DFT-r2SCAN gives a Si interstitial in beta-silicon nitride (net spin 0 μB at charge +2 and 1 μB at charge +1) a mass-weighted displacement ΔQ between the charge states (+2/+1) of 2.34 amu^½ Å and a largest displacement of an atom between the charge states (+2/+1) of 0.36 Å.